First-principles data

According to DD-PBE0 on HSE06 geometries, Y at the Al position complexed with C at the O position in α-alumina (charge +1, spin 1/2, about C1 symmetry, nucleus: Y with 6 O at 2.06 to 3.06 Å and 1 C at 2.49 Å, part of the defect, 2.49 Å from the atom with the most spin) (remark: a lower, rearranged state exists) has a net unpaired spin inside the atomic Voronoi polyhedron of 0.042 electrons.
At the HSE06 hybrid DFT level, a missing O atom complexed with Hf at the La position in A-type lanthanum oxide (charge 0, spin 1/2, on the O site with 4 La at a mean 2.39 Å, about Cs symmetry, nucleus: Hf with 4 O at 2.04 to 2.19 Å, part of the defect, 3.49 Å from the atom with the most spin) (remark: this charge is never the stable one) shows a net unpaired spin inside the atomic Voronoi polyhedron of 0.074 electrons, a net s-electron spin within the atom's projector augmented-wave sphere of -0.003 electrons, a PAW-sphere p spin population of the atom of 0.002 electrons and an atomic d spin population ρd (PAW sphere) of 0.031 electrons.
According to PBEsol on HSE06 geometries, a H interstitial complexed with vanadium at the Si position in 4H-silicon carbide (4H polytype, charge -1, spin 1/2, on the hexagonal site of Si, about Cs symmetry, nucleus: Si with 4 C at 1.84 to 1.89 Å, 3.13 Å from the atom with the most spin, mean of 2 alike) (remark: a mean over unlike nuclei or directions) has a net unpaired spin inside the atomic Voronoi polyhedron of 0.008 electrons.
At the HSE06 hybrid DFT level, Bi at the Sn position in rutile tin dioxide (charge 0, spin 1/2, about D2h symmetry, nucleus: Sn with 6 O at 2.04 to 2.08 Å, 3.78 Å from the atom with the most spin, mean of 4 alike) shows a net unpaired spin inside the atomic Voronoi polyhedron of 0.003 electrons, a net s-electron spin within the atom's projector augmented-wave sphere of 0.003 electrons, a PAW-sphere p spin population of the atom of 0.001 electrons, an atomic d spin population ρd (PAW sphere) of 0.001 electrons and an atomic f spin population ρf (PAW sphere) of 0.001 electrons.
At the DD-PBE0 on HSE06 geometries level, Zr at the Hf position complexed with C at the O position in monoclinic hafnium oxide (charge +1, spin 1/2, on the O site with 3 Hf at a mean 2.08 Å, about C1 symmetry, nucleus: Hf with 6 O at 2.07 to 2.25 Å and 1 C at 2.21 Å, 2.21 Å from the atom with the most spin) shows a net unpaired spin inside the atomic Voronoi polyhedron of 0.016 electrons.
At the PBEsol on HSE06 geometries level, La at the Hf position complexed with F at the O position in hafnon (hafnium silicate) (charge -1, spin 1/2, about Cs symmetry, nucleus: Si with 3 O at 1.64 to 1.65 Å and 1 F at 1.85 Å, with the most spin) (remark: this charge is never the stable one) shows a net unpaired spin inside the atomic Voronoi polyhedron of 0.372 electrons.
At the PBEsol on HSE06 geometries level, a missing O atom complexed with F at the O position in cubic yttrium oxide (space group Ia3̄, No. 206) (charge 0, spin 1/2, about C1 symmetry, nucleus: Y with 6 O at 2.26 to 2.34 Å, 3.75 Å from the atom with the most spin) shows a net unpaired spin inside the atomic Voronoi polyhedron of 0.082 electrons.
According to PBEsol on HSE06 geometries, Li on Zn's site next to W on In's site in InGaZnO4 (space group P2/m) (Ga and Zn ordered in rows, charge +1, spin 1/2, on the In site with 6 O at a mean 2.19 Å, about C1 symmetry, nucleus: W with 6 O at 1.85 to 2.08 Å, part of the defect and with the most spin) (remark: sensitive to the k-mesh) has a net unpaired spin inside the atomic Voronoi polyhedron of 0.657 electrons.
According to PBEsol on HSE06 geometries, Hf at the Si position complexed with Al at the Si position in β-silicon nitride (charge 0, spin 1/2, about Cs symmetry, nucleus: Si with 4 N at 1.73 to 1.75 Å, 3.26 Å from the atom with the most spin, mean of 2 alike) has a net unpaired spin inside the atomic Voronoi polyhedron of 0.001 electrons.
According to DD-PBE0 on HSE06 geometries, a substitutional Fe dopant in diamond (carbon) (charge +1, spin 1/2, about D2d symmetry, nucleus: Fe with 4 C at 1.75 Å, part of the defect and with the most spin) has a net unpaired spin inside the atomic Voronoi polyhedron of 1.137 electrons.
At the PBEsol on HSE06 geometries level, a substitutional Au dopant in diamond-cubic germanium (space group Fd3̄m, No. 227) (at the measured lattice, charge -2, spin 1/2, about Cs symmetry, nucleus: Ge with 4 Ge at 2.45 to 2.46 Å, 2.45 Å from the atom with the most spin, mean of 2 alike) (remark: not a gapped ground state in this method; sensitive to the k-mesh) shows a net unpaired spin inside the atomic Voronoi polyhedron of 0.023 electrons.
According to PBEsol on HSE06 geometries, a H interstitial complexed with Zn at the Ga position in β-gallium oxide (space group C2/m, No. 12) (charge +1, spin 1/2, on the Ga site with 4 O at a mean 1.84 Å, about C1 symmetry, nucleus: Ga with 6 O at 1.92 to 2.06 Å, 2.04 Å from the atom with the most spin) has a net unpaired spin inside the atomic Voronoi polyhedron of -0.004 electrons.
At the DD-PBE0 on HSE06 geometries level, Zr at the Al position complexed with O at the N position in w-aluminum nitride (charge 0, spin 1, about Cs symmetry, nucleus: Al with 4 N at 1.84 to 1.90 Å, 3.26 Å from the atom with the most spin, mean of 2 alike) (remark: the ground state is unsure) shows a net unpaired spin inside the atomic Voronoi polyhedron of 0.012 electrons.
At the r2SCAN on HSE06 geometries level, Hf at the Ga position in zinc-blende gallium arsenide (charge 0, spin 1/2, about D2 symmetry, nucleus: Ga with 4 As at 2.45 to 2.46 Å, 4.04 Å from the atom with the most spin, mean of 4 alike) (remark: another electronic state than HSE06's) shows a net unpaired spin inside the atomic Voronoi polyhedron of 0.004 electrons.
According to HSE06 hybrid DFT, Y at the Zr position complexed with Mg at the Zr position in monoclinic zirconia (space group P2₁/c, No. 14) (charge 0, spin 1/2, about C1 symmetry, nucleus: Zr with 7 O at 2.06 to 2.32 Å, 2.32 Å from the atom with the most spin) has a net unpaired spin inside the atomic Voronoi polyhedron of -0.004 electrons, a net s-electron spin within the atom's projector augmented-wave sphere of -0.001 electrons and an atomic d spin population ρd (PAW sphere) of -0.003 electrons.
According to HSE06 hybrid DFT, a Cu interstitial complexed with a substitutional Sn dopant in diamond cubic silicon (space group Fd3̄m, No. 227) (charge 0, spin 1/2, about C2v symmetry, nucleus: Si with 4 Si at 2.35 to 2.36 Å, 4.8 Å from the atom with the most spin, mean of 2 alike) (remark: probably depends on the cell's size) has a net unpaired spin inside the atomic Voronoi polyhedron of 0.030 electrons, a net s-electron spin within the atom's projector augmented-wave sphere of 0.008 electrons and a PAW-sphere p spin population of the atom of 0.008 electrons.
At the HSE06 hybrid DFT level, Si on Ga's site next to Si on Ga's site in zinc-blende GaP (space group F-43m) (charge +1, spin 1/2, about C2v symmetry, nucleus: Ga with 4 P at 2.34 to 2.37 Å, 3.86 Å from the atom with the most spin, mean of 2 alike) shows a net unpaired spin inside the atomic Voronoi polyhedron of 0.045 electrons, a net s-electron spin within the atom's projector augmented-wave sphere of 0.015 electrons, a PAW-sphere p spin population of the atom of 0.018 electrons and an atomic d spin population ρd (PAW sphere) of 0.004 electrons.
At the HSE06 hybrid DFT level, Y at the Ti position complexed with F at the O position in anatase (titanium dioxide) (charge +1, spin 1/2, about C2v symmetry, nucleus: F with 2 Ti at 2.16 to 2.18 Å and 1 Y at 2.22 Å, part of the defect, 4.55 Å from the atom with the most spin) (remark: a lower, rearranged state exists) shows a net unpaired spin inside the atomic Voronoi polyhedron of -0.001 electrons.
According to HSE06 hybrid DFT, antisite In on the P sublattice in zinc-blende indium phosphide (charge +3, spin 1/2, about Cs symmetry, nucleus: P with 4 In at 2.54 to 2.56 Å, 7.39 Å from the atom with the most spin, mean of 2 alike) (remark: this charge is never the stable one) has a net unpaired spin inside the atomic Voronoi polyhedron of 0.016 electrons, a net s-electron spin within the atom's projector augmented-wave sphere of 0.001 electrons and a PAW-sphere p spin population of the atom of 0.009 electrons.
According to HSE06 hybrid DFT, S at the O position complexed with Hf at the Si position in α-quartz silica (charge +3, spin 1/2, about C1 symmetry, nucleus: Si with 3 O at 1.59 Å and 1 S at 2.34 Å, 2.34 Å from the atom with the most spin) has a net unpaired spin inside the atomic Voronoi polyhedron of 0.000 electrons, a net s-electron spin within the atom's projector augmented-wave sphere of -0.002 electrons and a PAW-sphere p spin population of the atom of -0.004 electrons.
At the PBEsol on HSE06 geometries level, Y at the Si position in zinc-blende Si₀.₅Ge₀.₅ (space group F4̄3m, No. 216) (an ordered alloy, charge 0, spin 1/2, about Cs symmetry, nucleus: Y with 4 Ge at 2.73 to 2.82 Å and 1 Si at 3.33 Å, part of the defect, 2.82 Å from the atom with the most spin) (remark: sensitive to the k-mesh) shows a net unpaired spin inside the atomic Voronoi polyhedron of 0.060 electrons.
According to HSE06 hybrid DFT, Y at the Ge position in rutile germanium dioxide (space group P4₂/mnm, No. 136) (charge +1, spin 1, about C2v symmetry, nucleus: Y with 8 O at 2.04 to 2.85 Å, part of the defect, 2.32 Å from the atom with the most spin) has a net unpaired spin inside the atomic Voronoi polyhedron of -0.010 electrons, a net s-electron spin within the atom's projector augmented-wave sphere of -0.002 electrons, a PAW-sphere p spin population of the atom of -0.009 electrons and an atomic d spin population ρd (PAW sphere) of -0.012 electrons.
At the PBEsol on HSE06 geometries level, B on Si's site next to P on Si's site in Si2N2O (space group Cmc21) (charge +1, spin 1/2, about C1 symmetry, nucleus: Si with 1 O at 1.60 Å and 3 N at 1.70 to 1.81 Å, 1.81 Å from the atom with the most spin) (remark: not fully relaxed) shows a net unpaired spin inside the atomic Voronoi polyhedron of -0.001 electrons.
According to r2SCAN on HSE06 geometries, W on Hf's site in HfZrO4 (space group Pc) (polar orthorhombic phase, Hf and Zr in alternate (001) planes, charge +1, spin 1/2, about C1 symmetry, nucleus: Hf with 7 O at 2.02 to 2.26 Å, 3.79 Å from the atom with the most spin) has a net unpaired spin inside the atomic Voronoi polyhedron of 0.003 electrons.